Calculations on SrAgTeI in No. 166 with r2SCAN+rVV10 yield a Bader volume averaged over Ag sites of 23.4 Å³, a Bader volume averaged over Sr sites of 20.1 Å³, a Bader volume averaged over Te sites of 39.4 Å³ and a Bader volume averaged over I sites of 55.3 Å³.
Calculations on UIrGe in No. 62 with DFT (r2SCAN) yield a Bader volume averaged over U sites of 19.3 Å³, a Bader volume averaged over Ir sites of 22.0 Å³ and a Bader volume averaged over Ge sites of 15.8 Å³.
With DFT (r2SCAN), we obtain for Zr4AlPN2 in No. 187 a Bader volume averaged over Zr sites of 13.8 Å³, a Bader volume averaged over Al sites of 25.1 Å³, a Bader volume averaged over P sites of 20.9 Å³ and a Bader volume averaged over N sites of 12.9 Å³.
With DFT (r2SCAN), we obtain for LaNi4CuGa2 in R-3m a Bader volume averaged over La sites of 22.6 Å³, a Bader volume averaged over Ni sites of 14.1 Å³, a Bader volume averaged over Cu sites of 10.8 Å³ and a Bader volume averaged over Ga sites of 13.8 Å³.
Calculations on PbMg2Cl6 in No. 162 with r2SCAN+rVV10 yield a Bader volume averaged over Pb sites of 24.2 Å³, a Bader volume averaged over Mg sites of 5.5 Å³ and a Bader volume averaged over Cl sites of 31.2 Å³.
With DFT (r2SCAN), we obtain for Cu6FeSnS8 in No. 216 a Bader volume averaged over Cu sites of 13.1 Å³, a Bader volume averaged over Fe sites of 12.1 Å³, a Bader volume averaged over Sn sites of 17.7 Å³ and a Bader volume averaged over S sites of 23.3 Å³.
Calculations on Rh5Ge2As in No. 55 with DFT (r2SCAN) yield a Bader volume averaged over Rh sites of 15.4 Å³, a Bader volume averaged over Ge sites of 12.5 Å³ and a Bader volume averaged over As sites of 13.2 Å³.
Calculations on Ag4Au4In3 in No. 71 with DFT (r2SCAN) yield a Bader volume averaged over Ag sites of 17.5 Å³, a Bader volume averaged over Au sites of 21.6 Å³ and a Bader volume averaged over In sites of 17.0 Å³.
With DFT (r2SCAN), we obtain for SrGa3CmO7 in Cmm2 a Bader volume averaged over Sr sites of 17.3 Å³, a Bader volume averaged over Ga sites of 8.9 Å³, an average QTAIM atomic volume of Cm of 17.9 Å³ and a Bader volume averaged over O sites of 15.3 Å³.
With r2SCAN+U, we obtain for CaMnMo2O8 in No. 119 a Bader volume averaged over Ca sites of 11.3 Å³, a Bader volume averaged over Mn sites of 10.7 Å³, a Bader volume averaged over Mo sites of 10.7 Å³ and a Bader volume averaged over O sites of 15.7 Å³.
Calculations on SrScO(BO3) in No. 62 with DFT (r2SCAN) yield a Bader volume averaged over Sr sites of 16.1 Å³, a Bader volume averaged over Sc sites of 8.7 Å³, a Bader volume averaged over B sites of 1.6 Å³ and a Bader volume averaged over O sites of 15.3 Å³.
Calculations on La2ScPt3Al4 in No. 115 with DFT (r2SCAN) yield a Bader volume averaged over La sites of 22.1 Å³, a Bader volume averaged over Sc sites of 12.8 Å³, a Bader volume averaged over Pt sites of 34.2 Å³ and a Bader volume averaged over Al sites of 11.6 Å³.
With DFT (r2SCAN), we obtain for Sc3HfTi2N6 in No. 12 a Bader volume averaged over Sc sites of 8.6 Å³, a Bader volume averaged over Hf sites of 10.3 Å³, a Bader volume averaged over Ti sites of 8.1 Å³ and a Bader volume averaged over N sites of 12.7 Å³.
Calculations on Ca3NiAu in No. 12 with DFT (r2SCAN) yield a Bader volume averaged over Ca sites of 18.4 Å³, a Bader volume averaged over Ni sites of 31.6 Å³ and a Bader volume averaged over Au sites of 45.3 Å³.
With r2SCAN+rVV10, we obtain for Pr(NH2SO3)3·2H2O in No. 2 a Bader volume averaged over Pr sites of 16.4 Å³, a Bader volume averaged over N sites of 15.1 Å³, a Bader volume averaged over H sites of 2.6 Å³, a Bader volume averaged over S sites of 3.9 Å³ and a Bader volume averaged over O sites of 16.6 Å³.
Calculations on Ca4GaNbO8 in P21/c with DFT (r2SCAN) yield a Bader volume averaged over Ca sites of 12.1 Å³, a Bader volume averaged over Ga sites of 9.2 Å³, a Bader volume averaged over Nb sites of 8.9 Å³ and a Bader volume averaged over O sites of 15.1 Å³.